Calculations on Ge at the Al position (Ge(Al)) in Co2AlSi2 (No. 164) (1 in 9) with PBEsol yield a substitution energy of 0.73 eV.
With r2SCAN, we obtain for Pr at the Ce position (Pr(Ce)) in cubic ceria (1 in 16) a substitution energy of 1.37 eV.